DFT results

According to r²SCAN, HfTiNb2N4 (No. 10) has a volume of 10.7 Å³/atom. At the vdW-DF-cx level, Sc2InGaSe6 (No. 146) shows a mean electron effective mass of 0.25 m_e. At the LAK level, Mn4C2AsCl (No. 187) shows a calculated band gap of 0.00 eV. According to HSE06@PBE, ilmenite-type LiTaO3 (strained +1.8% in shear between [11-20] and [0001]) has a calculated smallest direct gap of 6.325 eV. In experiments on unstrained LiTaO3 (R3c), the smallest direct gap is 4.9 eV (298 K).